First-principles data

NH4InCl4 (I41/a) / HSE06+D3 / atomic volume 18.4 Å³/atom
tetragonal CaIr2SiP (#107) / PBEsol / E_form -0.94 eV/atom
cubic SrAu intermetallic (#221) / r²SCAN / mass density 8.56 g/cm³ / decomposition energy (negative if stable) 59 meV per atom / cohesive energy per atom 3.37 eV/atom / density of states at the Fermi level 0.68 per eV per atom
tetragonal TaVH4 (tantalum vanadium hydride) (#141) / r²SCAN / E_form -0.20 eV/atom
cubic Ca3BiBr3 (calcium bismuth bromide) (#221) / r2SCAN+rVV10 / electron effective mass m* 0.53 m0
tetragonal Ru3Rh3Ge8 (ruthenium rhodium germanide) (#82) / r²SCAN / square root of the Fermi-surface average of v_F² 2.24 10⁵ m/s
CaPtH2 (P4/mmm) / r²SCAN / mass density 8.21 g/cm³ / density of states at the Fermi level 0.23 per eV per atom
trigonal Tl3In2F7 (thallium indium fluoride) (#149) / HSE06 / calculated bandgap energy 3.07 eV
rhombohedral K2(BF4)(HF2) (#160) / r2SCAN+rVV10 / mass density 2.49 g/cm³ / decomposition energy (negative if stable) 70 meV per atom / cohesive energy per atom 4.47 eV/atom
orthorhombic YPO4 (#63) / r²SCAN / magnetization M 0.00 μB/atom
PON (P212121) / HSE06 / clamped-ion dielectric permittivity ε(∞) 2.96 / lowest Γ-point optical vibrational wavenumber 75 1/cm / maximum zone-center phonon frequency with LO-TO splitting 1541 1/cm
tetragonal Zr2NbIn intermetallic (#123) / r²SCAN / magnetization M 0.00 μB/atom